Crystal & Symmetry & System & experimental value & Theory & Result \\
\hline
CrCo6Be5 & Cmmm, orthorhombic & - & - & DFT (r2SCAN) & magnetic moment 0.00 μB/atom \\
β-indium monoselenide & P6_3/mmc, hexagonal & - & density 5.55 g/cm³ (hexagonal) & vdW-DF3-opt2 & density 5.41 g cm⁻³; E_compound − E_competing phases -15 meV per atom \\
Y5ZrGe3Se3 & Cm & - & - & DFT (r2SCAN) & volume per atom 24.2 A^3/atom \\
ZrSi3S8 & P2_1/c, monoclinic & - & - & r2SCAN+rVV10 & E_f -1.00 eV per atom \\
Al3NbO4(PO4)2 & P3_1, trigonal & - & - & DFT (r2SCAN) & E_f -2.90 eV per atom \\
Cs4Ta2Ni3Zn2As7 & P-4m2, tetragonal & - & - & r2SCAN+rVV10 & K0 36 GPa \\
ε-Bi2O3 & Pccn & (120) surface & - & DFT (r2SCAN) & surface energy γ 0.32 J/m2 \\
Ti2SiSe2 & P-3m1, trigonal & - & - & DFT (r2SCAN) & magnetic moment 0.00 μB/atom \\
Bi2Al4O9 & Pbam & neutral Bi vacancy, Bi-rich & - & DFT (r2SCAN) & defect formation energy 7.23 eV \\
vanadyl arsenate & Cc, monoclinic & (111) surface plane & - & DFT (r2SCAN) & surface energy γ 0.62 J/m2 \\
rock-salt ScN & Fm-3m & - & - & DFT-PBEsol & mean surface energy of the equilibrium morphology 1.35 J/m2; surface area fraction of the dominant form on the equilibrium crystal shape 100 %; flatness of the Wulff polyhedron 1; degree of elongation of the equilibrium particle shape 1; ECS sphericity 0.81; formation energy E_f of 5 nm NPs -1.934 eV per atom \\
MgCd2GeTe4 & I-4, tetragonal & - & - & DFT (r2SCAN) & volume per atom 35.7 A^3/atom \\
Ti6WO15 & P21/m & - & - & r2SCAN+rVV10 & volume per atom 11.5 A^3/atom \\
Y2ThRu & Pnma & - & - & DFT (r2SCAN) & modulus of elasticity in shear 30 GPa; Young modulus 78 GPa \\
Hf3C2N & P-3m1, trigonal & - & - & DFT (r2SCAN) & volume per atom 12.2 A^3/atom \\
BaSc2Zr3C5 & C2/m, monoclinic & - & - & DFT (r2SCAN) & E_f -0.60 eV per atom \\
TiAu2 & I4/mmm, tetragonal & treated as non-magnetic & - & DFT (r2SCAN) & E_f -0.46 eV per atom \\
Co3Si & Cmcm, orthorhombic & (221) surface plane & - & DFT (r2SCAN) & surface energy γ 2.14 J/m2 \\
NaNi2AlO6 & C2/m, monoclinic & - & - & r2SCAN+U+rVV10 & volume per atom 11.1 A^3/atom \\
Li4Sr3CaGa3AlN8 & Pm, monoclinic & - & - & DFT (r2SCAN) & density 4.48 g cm⁻³; E_compound − E_competing phases 11 meV per atom; E_coh 4.07 eV per atom \\
K4Ta2Se9 & P-1 & - & - & DFT (r2SCAN) & E_compound − E_competing phases 20 meV per atom \\
Mn2FeIr5 & Amm2, orthorhombic & - & - & DFT (r2SCAN) & density 17.10 g cm⁻³; E_compound − E_competing phases 70 meV per atom; E_coh 6.05 eV per atom; DOS at EF 0.76 per eV per atom \\
NiPtSi2 & P2_1/m, monoclinic & (011) surface plane, treated as non-magnetic & - & DFT (r2SCAN) & workfunction 4.87 eV \\
TaNi2Pt & I4/mmm, tetragonal & (001) surface plane, treated as non-magnetic & - & DFT (r2SCAN) & surface energy γ 2.59 J/m2 \\